{"formula": "KCdSbCl6(11-20)", "sg": "P312, trigonal", "case": "slab thickness = 3.4 Å", "xc": "N12", "remark": "doubtful: it includes the strain energy of another functional's geometry", "surface energy [J/m2]": 0.12}
{"formula": "Pt2CuIn4(10-11)", "sg": "R-3m, rhombohedral", "case": "slab thickness = 11.0 Å", "xc": "DFT (r2SCAN)", "surface energy [J/m2]": 0.81}
{"formula": "Au2Ag6Sb(010)", "sg": "Immm, orthorhombic", "case": "slab thickness = 13.0 Å", "xc": "DFT (r2SCAN)", "surface energy [J/m2]": 0.92}
{"formula": "CrAl4(100)", "sg": "I4/m, tetragonal", "case": "slab thickness = 9.7 Å", "xc": "r2SCAN+SOC", "remark": "doubtful: it includes the strain energy of another functional's geometry", "surface energy [J/m2]": 1.45}